DFT results

α-cristobalite SiO2(101) surface with 4.9 single silanol groups per nm², band of the symmetric N-C stretch of CH3 bonded to N (3 modes per cell) at the reacting site after the step La-O-H* + Hf(NMe2)4 → La-O-Hf(NMe2)3* + HNMe2 (earlier: LaCp3 binds at O-H and loses Cp as CpH, then H2O replaces the grafted group's Cp with OH, releasing CpH (twice)), 1.6 nm² supercell by r2SCAN+rVV10 (remark: such values missed their lab check in r2SCAN+rVV10; other bonds also changed, which the equation doesn't show; the product may have lower forms) => lowest harmonic frequency in the band 946 cm^-1, ω_harm (highest mode of the band) 981 cm^-1